Mg2Na2N(0001) surface (R-3m) was studied in r²SCAN, where its E_surf equals 0.3 J m-2.

Ag2BaTe2(110) surface (Pnma) was studied in r2SCAN+rVV10, where its E_surf equals 0.6 J m-2.